Calculated properties

With DFT (PBEsol), we obtain for the P21/c monoclinic phase of ZrO2 with Sn dopants occupying 6.25% of cation sites (clamped to the polar phase's (111) plane at -2% biaxial strain, in its own lowest orientation, one quasi-random Zr30Sn2O64 cell) (remark: not checked against measurements; the monoclinic phase is strongly distorted) a shortest edge of the pseudocubic cell of 5.053 Å, a middle edge of the pseudocubic cell of 5.162 Å and a longest edge of the pseudocubic cell of 5.360 Å. Calculations on HfO2:Y,H (P21/c monoclinic) with 3.12% cation-site Y and 1.56% anion-site H (stress-free, one quasi-random Hf31YO63H cell) with DFT (r2SCAN) (remark: not checked against measurements) yield a shortest edge of the pseudocubic cell of 5.125 Å, a middle edge of the pseudocubic cell of 5.183 Å and a longest edge of the pseudocubic cell of 5.303 Å.